{"compound": "trigonal Pb2MgSe3", "space_group": "P-3m1, No. 164", "system": "bromine at the selenium position (BrSe) (site 3 of 4), 1 in 18", "method": "AM05", "remark": "doubtful: it includes the strain energy of another functional's geometry", "substitution energy [eV]": 0.14}
{"compound": "hexagonal NbLiTe2", "space_group": "P63/mmc, No. 194", "system": "zirconium at the niobium position (ZrNb), 1 in 8", "method": "DFT-HSE06", "remark": "doubtful: it includes the strain energy of another functional's geometry", "substitution energy [eV]": -1.03}
{"compound": "GeSi7", "space_group": "P1", "system": "P substituting for Si (site 6 of 14), 1 in 28", "method": "vdW-DF3-opt1", "remark": "doubtful: it includes the strain energy of another functional's geometry", "substitution energy [eV]": 0.23}
{"compound": "hexagonal SnTa4C2As", "space_group": "P-6m2, No. 187", "system": "hafnium at the tantalum position (HfTa) (site 1 of 2), 1 in 16", "method": "DFT-HSE06", "substitution energy [eV]": -0.79}